| Compound | Symmetry | Case | Method | Remark | Result |
|---|---|---|---|---|---|
| hydroxylated α-cristobalite SiO₂(101) (single silanols, 4.9 OH/nm²) | - | reaction Ga-O-H* + SiMe3(NMe2) → Ga-O-SiMe3* + HNMe2 (next cycle's ligand exchange; following O-H* + GaMe3 → O-GaMe2* + CH4 and then O-GaMe2* + H2O → O-GaMe(OH)* + CH4 and then O-GaMe(OH)* + H2O → O-Ga(OH)2* + CH4; the grafted Ga is bonded to one O and one OH of the surface), 1.63 nm² surface cell | RPBE//r2SCAN+rVV10 | r2SCAN+rVV10 missed its lab check on barriers; a higher saddle may lie on the way; the barrier may be largely the molecule's release from another site; the starting surface has a lower form | activation barrier (from the adsorbed state) 1.30 eV; transition-state energy (relative to the separated reactants) 0.99 eV; reverse barrier (from the adsorbed products) 1.41 eV |
| non-crystalline In–Ga–Zn oxide with [In]:[Ga]:[Zn] = 3:2:1 | - | In atom (neighbours O at 2.14, 2.15, 2.16, 2.20, 2.45 and 2.51 Å; nearest metal In at 3.17 Å; 2.19 Å from the defect) at an O vacancy (charge +2; the missing O was bonded to 2 In, 1 Ga and 1 Zn; nearest metals Ga at 2.0 Å, In at 2.1 Å, Zn at 2.2 Å, In at 2.2 Å and In at 3.4 Å) | r2SCAN ΔSCF | not checked against measurements; a learned potential made the glass; without the cell's charged background, about 0.2 eV higher per unit of positive charge | core-level In 3d binding-energy shift (relative to its element's mean in the defect-free film) 0.35 eV |
| protolytic elimination of CH₄ from Ga(CH₃O)(CH₃)₂ + CH₃OH to form Ga(CH₃O)₂(CH₃) in the gas phase | - | - | CCSD(T)//ωB97X-D3(BJ) | - | reaction enthalpy at 298 K -74.0 kJ/mol |
| cubic OsAl | No. 221 | La_Os defect, element-rich limits at μ_i = μ_i(pure element) or where a vacancy formation energy reaches zero, other compounds neglected | RPBE on r2SCAN geometries | not checked against measurements | solution energy (Os-rich, La from bulk La) 2.83 eV; solution energy (Al-rich, La from bulk La) 2.10 eV |
| a-In-Ga-O (cation ratio In:Ga = 2:1) | - | O atom (neighbours Ga at 1.90 Å (which has 4 O), Ga at 1.90 Å (4 O), In at 2.08 Å (6 O); 2.56 Å from the defect) at an O vacancy holding one H (charge -1; as H on metal; the missing O was bonded to 1 In and 2 Ga; nearest metals Ga at 1.8 Å, Ga at 2.0 Å, In at 2.4 Å, Ga at 2.8 Å and In at 3.1 Å) | LAK on r2SCAN geometries | such values missed their lab check; a learned potential made the glass; it may ionize in a larger cell; metals trap two of the electrons, and in HSE06 such forms are almost never as stable as charge +1 | quadrupole coupling C_Q of ¹⁷O 4.82 MHz; field-gradient asymmetry η 0.10 |
| gas-phase dissociation Co(CO)(NO)(thf)⁺ → Co(NO)(thf) + CO⁺ | - | thf: tetrahydrofuran | ωB97M-V//ωB97X-D3(BJ) | not checked against measurements; spin-contaminated | dissociation energy at 0 K 9.14 eV |
| monoclinic HfO₂ | No. 14 | C_O-Sc_Hf complex, charge 0, spin 1/2, on the O site with 3 Hf at a mean 2.08 Å, about C1 symmetry, nucleus: O with 4 Hf at 2.16 to 2.24 Å, 2.64 Å from the atom with the most spin | r2SCAN on HSE06 geometries | in a test radical the isotropic part was over 25% off the all-electron value | isotropic ¹⁷O hyperfine coupling a -14.9 MHz; axial ¹⁷O hyperfine coupling b (A∥ = a + 2b) -4.84 MHz |
| the gas-phase dissociative ionization e⁻ + ScCl3(NMe3) → ScCl2(NMe3) + Cl⁺ + 2 e⁻ | - | - | r2SCAN-D4//ωB97X-D3(BJ) | not checked against measurements | thermochemical threshold energy at 0 K 18.47 eV |
| amorphous In-Ga-Zn oxide (In:Ga:Zn = 1:3:6) | - | O atom (bonded to 1 Ga and 3 Zn; 3.04 Å from the defect) at interstitial H (charge -1; as H on metal; nearest metals Zn at 1.7 Å, Zn at 1.9 Å, Zn at 2.0 Å, Zn at 3.1 Å and Zn at 3.4 Å) | r2SCAN | not checked against measurements; a learned potential made the glass; usually not the lowest form at this charge; includes a lasting rearrangement of the glass; without the cell's charged background, about 0.2 eV higher per unit of positive charge; with the core hole its sign may differ | initial-state O 1s binding-energy shift (relative to its element's mean in the defect-free film) 0.31 eV; initial-state O 1s binding-energy shift (relative to the same atom without the defect) 0.24 eV |
| gas-phase ligand exchange MoH2(EtCp)2 + SiH3N(CH3)2 → MoH(N(CH3)2)(EtCp)2 + SiH4 | - | - | transition-state theory with Eckart tunneling on PBE0-D3(BJ)//ωB97X-D3(BJ) | not checked against measurements; part of the path wasn't followed, so the barrier may be higher | log10 of the rate constant in cm³ molecule⁻¹ s⁻¹ (100 °C, high-pressure limit) -47.1; log10 of the rate constant in cm³ molecule⁻¹ s⁻¹ (200 °C, high-pressure limit) -40.8; log10 of the rate constant in cm³ molecule⁻¹ s⁻¹ (300 °C, high-pressure limit) -36.7; log10 of the rate constant in cm³ molecule⁻¹ s⁻¹ (400 °C, high-pressure limit) -33.8 |
| a-In-Ga-O (cation ratio In:Ga = 1:1) | - | O atom (bonded to 2 In and 1 Ga; 3.04 Å from the defect) at an O vacancy (charge 0; the missing O was bonded to 3 In and 1 Ga; nearest metals In at 1.7 Å, In at 2.0 Å, In at 2.4 Å, Ga at 2.4 Å and Ga at 3.4 Å) | r2SCAN | not checked against measurements; a learned potential made the glass; with the core hole its sign may differ | initial-state O 1s binding-energy shift (relative to its element's mean in the defect-free film) -0.65 eV; initial-state O 1s binding-energy shift (relative to the same atom without the defect) 0.14 eV |
| pristine In₀.₅Ga₀.₅As(110) | - | F atom (bonded to Ga and In of the surface) of reacted NF3 (split into F2N (on As) and F (on Ga and In)), 0.69 nm⁻² coverage | r2SCAN+rVV10 | the alloy is an ordered stand-in; other products may be lower | bond length F-Ga (to the surface) 1.88 Å; bond length F-In (to the surface) 2.26 Å; height above the adsorbate-free surface's top heavy atom -1.2 Å |
| SiHCl₃ adsorbate on a NiSi(111) slab with Ni/Si termination and 1.9 preadsorbed C5H5 per nm² | - | 1.54 nm² surface supercell | r2SCAN+rVV10//rev-vdW-DF2 | the same calculation in rev-vdW-DF2 missed its lab check on clean surfaces; the clean surface's cell may differ in width | change in adsorption energy from the clean surface (positive if weaker) -0.06 eV |
| thermal ALD, film: TiN, starting surface: TiN(100), mixed N/Ti termination, pulse sequence: Ti(CH₃)Cl₃, H₂, NH₃ | - | doses: 10 Pa for 2 s then 100 Pa for 10 s then 100 Pa for 10 s, with 5 s purges | a mean-field microkinetic model on RPBE//rev-vdW-DF2 (worse than guessing on published processes) | this model missed its lab check; the model lacks some of a nitride's states, so a lack of growth may be false; growth from the precursor alone may be false; the model has no sink for the precursor's carbon, so any that stays limits growth; no growth of TiN, with solid C favoured; that may be false, as this functional puts deposition too far uphill | net N growth per cycle (200 °C) 0.00 atoms/nm²; net Ti growth per cycle (200 °C) 0.00 atoms/nm²; net N growth per cycle (300 °C) 0.015 atoms/nm²; net Ti growth per cycle (300 °C) 0.015 atoms/nm² |
| O₂ on fluorinated MgO(111) (13.1 bridging F/nm²) | - | adsorbed without dissociation, 1.09/nm² | HSE06-D3//r2SCAN+rVV10 | not checked against measurements | adsorption energy (negative if bound) -0.10 eV |
| initially bare Al(110), then modified (added F: 8.9 per nm²) | - | recoil ejection of AlF from the surface, kick along the outward normal to the group AlF as a whole with ligands that it shared with its neighbours, which has 7 Al-Al and 1 F-Al bonds to the surface and whose Al lies 4.31 Å below the highest atom, 0.90 nm² cell at 0 K, one trajectory after a recoil of 6.032 eV | r2SCAN molecular dynamics | - | kinetic energy of the AlF along the normal (at 10.34 fs) 4.80 eV; kinetic energy of the AlF along the normal (at 25.31 fs) 2.45 eV; kinetic energy of the AlF along the normal (at 43.96 fs) 1.15 eV; kinetic energy of the AlF along the normal (at 69.39 fs) 0.64 eV; kinetic energy of the AlF along the normal (at 102.06 fs) 0.41 eV; kinetic energy of the AlF along the normal (at 144.56 fs) 0.24 eV |
| elementary step SiHCl₃* → SiCl₃* + H* on RuSi(110) (CsCl structure, Ru/Si termination) precovered with 7.2 Cl nm⁻² | - | 0.97 nm² surface supercell | optB88-vdW//rev-vdW-DF2 | the same calculation in rev-vdW-DF2 missed its lab check on clean surfaces' barriers; the layer rearranges into a higher form than its reference, and a lower one may exist; a lower path may have been missed; DFT didn't follow the whole path | activation barrier from the adsorbed reactant 1.24 eV; energy of the transition state relative to the gas-phase reactant 0.72 eV |
| alpha-Al₂O₃ | No. 167 | C_Al-Mg_Al complex, charge -1, spin 1/2, about C1 symmetry, nucleus: Al with 6 O at 1.83 to 2.08 Å, 3.14 Å from the atom with the most spin | HSE06 | - | quadrupole coupling eQVzz/h of ²⁷Al 4.50 MHz; field-gradient asymmetry η 0.57; net spin on the atom (in its Voronoi cell) 0.006 electrons; net s spin on the atom (in its PAW sphere) 0.002 electrons; net p spin on the atom (in its PAW sphere) 0.002 electrons; net d spin on the atom (in its PAW sphere) 0.001 electrons |
| non-crystalline In–Ga–Zn oxide with [In]:[Ga]:[Zn] = 1:3:2 | - | Zn atom (bonded to 5 O; 3.05 Å from the defect) at an O vacancy (charge +2; the missing O was bonded to 1 In and 2 Ga; nearest metals In at 2.2 Å, Ga at 2.4 Å, Ga at 2.8 Å, Ga at 2.9 Å and Zn at 3.0 Å) | HSE06 on r2SCAN geometries | such values missed their lab check; a learned potential made the glass | quadrupole coupling C_Q of ⁶⁷Zn -18.4 MHz |
| uncovered (111) face of copper | - | C atom (bonded to O and Co; one of 2 alike) of intact adsorbed Co2(CO)8, 1.14 nm⁻² coverage | r2SCAN on r2SCAN+rVV10 geometries | at best metastable, as a reacted form is lower; a charge-transfer final state, so the main line may lie higher | Bader charge of C (with the core hole, counting its charge) 0.39 e; adsorbate's gain of Bader electrons with the core hole (which overstates the charge transfer) 0.98 |
| tetragonal SrTiO₃ | No. 140 | Os_Ti defect, charge +3, spin 1/2, about C1 symmetry, nucleus: O with 1 Os at 1.87 Å, 1 Ti at 2.16 Å and 2 Sr at 2.81 to 2.82 Å, 1.87 Å from the atom with the most spin, mean of 2 alike | r2SCAN on HSE06 geometries | some of the distortion may be the host's own; the sign means little, as η is near 1 | quadrupole coupling eQVzz/h of ¹⁷O 3.26 MHz |
| reactant complex of the gas-phase protolysis Ni(tmeda)ClF + HF → Ni(tmeda)F2 + HCl | - | triplet; tmeda: tetramethylethylenediamine | PBE0-D3(BJ)//ωB97X-D3(BJ) | not checked against measurements | enthalpy at 298 K relative to the separated reactants -75.3 kJ/mol |
| association complex formed by TiH₂Br₂ and AlH₃ in the gas phase before they exchange ligands to yield TiH₃Br and AlH₂Br | - | calculated as a singlet | r2SCAN-D4//ωB97X-D3(BJ) | not checked against measurements | enthalpy at 298 K relative to the separated reactants -170.2 kJ/mol |
| otherwise H-covered Si(110) | - | band of the antisymmetric Ge-H stretch of GeH3 bonded to Si (2 modes per cell) at the reacting site after the step Ge2H6(g) → GeH3* + GeH3* (at two top atoms that face each other across a trough (bare Si and bare Si)), 1.3 nm² cell | r2SCAN+rVV10 | not checked against measurements; the product may have lower forms | infrared intensity (per cell, field normal to the surface) 1.7 km/mol |
| non-crystalline In–Ga–Zn oxide with [In]:[Ga]:[Zn] = 1:2:1 | - | Ga atom (neighbours O at 1.84, 1.86 and 1.87 Å; H at 1.60 Å; nearest metal Zn at 3.01 Å; 1.6 Å from the defect) at an O vacancy holding one H (charge +1; as H on metal; the missing O was bonded to 2 Ga and 1 Zn; nearest metals Ga at 1.7 Å, Zn at 2.2 Å, Ga at 2.9 Å, Ga at 3.0 Å and Zn at 3.3 Å) | HSE06 on r2SCAN geometries | such values missed their lab check; a learned potential made the glass; includes a lasting rearrangement of the glass; the sign means little, as η is near 1 | quadrupole coupling C_Q of ⁷¹Ga 14.2 MHz; field-gradient asymmetry η 0.94 |
| ligand-loss step in which adsorbed Ru(CH₃C(O)CHC(CH₂)O)(acac)2 sheds its CH₃C(O)CHC(CH₂)O ligand, which stays adsorbed, leaving Ru(acac)2*, on Ru(101̄1) | - | acac: acetylacetonate | harmonic transition-state theory on r2SCAN+rVV10//rev-vdW-DF2 | the same calculation in rev-vdW-DF2 missed its lab check on barriers | log10 of the backward rate constant in s⁻¹ (300 °C, per site at unit coverages) -2.8 |
| amorphous In-Ga-Zn oxide (In:Ga:Zn = 10:1:1) | - | Zn atom (bonded to 4 O; to 5 O without the defect; 2.50 Å from the defect) at an O vacancy with one H 2.5 Å away (charge -1; as H on metal; the missing O was bonded to 2 In and 1 Ga; the metals nearest to the vacant site are In at 1.4 Å, Ga at 1.6 Å, In at 2.2 Å, In at 3.2 Å and In at 3.5 Å) | LAK on r2SCAN geometries | such values missed their lab check; a learned potential made the glass; metals trap two of the electrons, and in HSE06 such forms are almost never as stable as charge +1 | quadrupole coupling C_Q of ⁶⁷Zn 34.7 MHz |
| hydroxylated h-La₂O₃(0001) with 10.0 OH nm⁻² | - | C atom (in C2H6Al; bonded to 3 H and Al; one of 2 alike) of the adsorbed product of the step O-H* + AlMe3 → O-AlMe2* + CH4, 0.83 nm⁻² coverage | r2SCAN+rVV10 | one of several forms of this termination; the surface is metastable, as it has a lower form; the product may have lower forms | bond length C-H 1.10 Å; bond length C-Al 1.99 Å; height above the adsorbate-free surface's top heavy atom 2.3 Å |
| Si–C bond cleavage by HF in the low-k organosilicate cluster model Si(OH)₃-CH₃ in aqueous solution | - | 1 further explicit water, etchant at 1 mol/L, an alternative to the lowest path found, dissociative path | DLPNO-CCSD(T)/CBS//B3LYP-D4 plus ωB97M-V/SMD solvation | this method missed its lab check; rough, as a constrained structure stands in for a saddle | Gibbs energy barrier at 25 °C (largest rise from the reactants or any minimum reached first) 200.5 kJ/mol |
| bare rutile SnO2(110) | - | ordered monolayer of the alcohol C18H38O (R-OH → RO* + H*, R = octadecyl, H* on a surface anion), 3.11 molecules per nm², 2 per cell | optB88-vdW on rev-vdW-DF2 geometries | not checked against measurements; sensitive to the slab's thickness | reaction energy per molecule (from the uncoated surface and the gas, negative if favourable) -3.84 eV |
| O vacancy with added F near the amorphous ZrO₂/amorphous Al₂O₃ interface | - | z = 0.6 Å into amorphous ZrO₂, with z = 0 at interface 1 | HISS | one site in one model; a lower structure may be missing; not checked against measurements | passivation reaction energy (negative if exothermic) exchanging atoms with F2 molecules (Fermi level at mid-gap of amorphous ZrO2) -4.13 eV; passivation reaction energy (negative if exothermic) from HF, releasing 1/2 H2 (Fermi level at mid-gap of amorphous ZrO2) -1.09 eV |
| CH on Se's site in free-standing monolayer PdSe2 (pentagonal) | - | - | rev-vdW-DF2 | - | most stable charge with Fermi level in mid gap -1 e |